{"compound": "ZnSc₂O₄ spinel", "method": "strained cells' levels (r2SCAN, without spin-orbit coupling)", "hole deformation potential [eV]": 0.9}
{"compound": "monoclinic Cu₂SiS₃", "method": "strained cells' levels (r2SCAN, without spin-orbit coupling)", "hole deformation potential [eV]": 1.5}